According to SevenNet-0 (machine-learned potential), rhombohedral Cd5S4Te [R3m] (under uniaxial strain of +1.5% in the [0001] direction) has a strain energy of 1.032 meV atom⁻¹ and a uniaxial stress (+ tensile, − compressive) of 0.788 GPa.
According to PET-OMat-S (machine-learned potential), RuRhCo2 [Cmmm] (+0.8% biaxial strain in the (001) plane) has a strain energy of 1.938 meV atom⁻¹ and a direction-averaged in-plane stress σ_ip (positive for tension) of 3.079 GPa.
According to SevenNet-l3i5 (machine-learned potential), Mg2GeSiN4 [Pc] (+1.5% uniaxial strain along [001], other dimensions held) has a strain energy of 2.190 meV atom⁻¹ and a uniaxial stress (+ tensile, − compressive) of 4.041 GPa.
According to PET-OMat-S (machine-learned potential), orthorhombic CoIr3 [Cmmm] ((001) plane strained biaxially by +2.25%, remaining dimensions unchanged) has a strain energy of 25.01 meV atom⁻¹ and a direction-averaged in-plane stress σ_ip (positive for tension) of 12.61 GPa.
At the PBE+D3 level, trigonal AsGaIn2N2 [P3m1] (under uniaxial strain of +2% in the [0001] direction) shows a strain energy of 3.608 meV atom⁻¹ and a uniaxial stress (+ tensile, − compressive) of 2.939 GPa.
According to PET-OMat-S (machine-learned potential), NiAl5 [C2/m] (+4.5% biaxial strain in the (001) plane) has a strain energy of 15.68 meV atom⁻¹ and a direction-averaged in-plane stress σ_ip (positive for tension) of 3.301 GPa.
According to PBE, C [Fd-3m] (-1% uniaxial strain along [001]) has a strain energy of 1.981 meV atom⁻¹ and a uniaxial stress (+ tensile, − compressive) of -10.33 GPa.
According to rigid-ion Morse (force field), orthorhombic O4SiSn [Cmmm] (under uniaxial strain of +1.6% in the [100] direction) has a strain energy of 2.430 meV atom⁻¹ and a uniaxial stress (+ tensile, − compressive) of 4.785 GPa.
According to PBEsol, cubic BST50 [Fm-3m] ((111)-plane biaxial strain: +0.75%) has a strain energy of 1.411 meV atom⁻¹ and a direction-averaged in-plane stress σ_ip (positive for tension) of 2.809 GPa.
At the PET-OMat-S (machine-learned potential) level, tetragonal lithium iron arsenide [P4/nmm] (under uniaxial strain of +0.5% in the [001] direction) shows a strain energy of 0.118 meV atom⁻¹ and a uniaxial stress (+ tensile, − compressive) of 0.393 GPa.
According to MACE-MPA-0 (machine-learned potential), orthorhombic Ge3LiSr2 [Pnnm] (-3% strain along [010], no Poisson relaxation) has a strain energy of 5.665 meV atom⁻¹ and a uniaxial stress (+ tensile, − compressive) of -2.481 GPa.
At the PET-MAD-S 1.6 (machine-learned potential) level, magnesium metasilicate perovskite (under uniaxial strain of +1.5% in the [100] direction) shows a strain energy of 2.654 meV atom⁻¹ and a uniaxial stress (+ tensile, − compressive) of 6.891 GPa.
At the PET-MAD-S 1.6 (machine-learned potential) level, wurtzite cadmium selenide ((0001)-plane biaxial strain: -0.8%) shows a strain energy of 0.907 meV atom⁻¹ and a direction-averaged in-plane stress σ_ip (positive for tension) of -0.632 GPa.
At the PBEsol level, trigonal AlAs4GaIn4Sb2 [P3m1] (-2.4% strain along [1-100], no Poisson relaxation) shows a strain energy of 4.809 meV atom⁻¹ and a uniaxial stress (+ tensile, − compressive) of -2.333 GPa.
According to PET-OMAD-S (machine-learned potential), orthorhombic MgNaO4V [Cmcm] (+2% strain along [001], no Poisson relaxation) has a strain energy of 2.428 meV atom⁻¹ and a uniaxial stress (+ tensile, − compressive) of 3.161 GPa.
At the PBEsol level, Co2GeSi [P21] (+4.5% shear strain between [001] and [010]) shows a strain energy of 7.871 meV atom⁻¹ and a shear stress of 4.953 GPa.
According to MACE-MPA-0 (machine-learned potential), rhombohedral Mn4SeTe3 [R-3m] (under uniaxial strain of +1.5% in the [0001] direction) has a strain energy of 0.945 meV atom⁻¹ and a uniaxial stress (+ tensile, − compressive) of 0.875 GPa.
At the PBE+D3(BJ) level, monoclinic indium monotelluride [C2/m] ((001)-plane biaxial strain: +0.75%) shows a strain energy of 0.589 meV atom⁻¹ and a direction-averaged in-plane stress σ_ip (positive for tension) of 0.422 GPa.
According to PET-OMat-S (machine-learned potential), monoclinic CSi7 [Cm] ((001)-plane biaxial strain: +0.75%) has a strain energy of 1.277 meV atom⁻¹ and a direction-averaged in-plane stress σ_ip (positive for tension) of 1.520 GPa.
According to PET-OMat-S (machine-learned potential), rhombohedral Bi3Sn3Th2 [R-3m] (+3% strain along [0001], no Poisson relaxation) has a strain energy of 7.452 meV atom⁻¹ and a uniaxial stress (+ tensile, − compressive) of 2.642 GPa.
According to PET-OMat-S (machine-learned potential), orthorhombic GeO4Si [Cmmm] (+2% strain along [001], no Poisson relaxation) has a strain energy of 6.158 meV atom⁻¹ and a uniaxial stress (+ tensile, − compressive) of 10.77 GPa.
At the MACE-MPA-0 (machine-learned potential) level, La2FeAlO6 [I4/m] (-1.5% biaxial strain in the (110) plane) shows a strain energy of 4.776 meV atom⁻¹ and a direction-averaged in-plane stress σ_ip (positive for tension) of -4.384 GPa.
According to PET-MAD-S 1.6 (machine-learned potential), tetragonal O8Ti3Zr [P-4m2] (+3% strain along [001], no Poisson relaxation) has a strain energy of 6.745 meV atom⁻¹ and a uniaxial stress (+ tensile, − compressive) of 5.942 GPa.
At the PBE level, tetragonal AlGa2P3 [I-4m2] ((001)-plane biaxial strain: -2.4%) shows a strain energy of 10.67 meV atom⁻¹ and a direction-averaged in-plane stress σ_ip (positive for tension) of -3.422 GPa.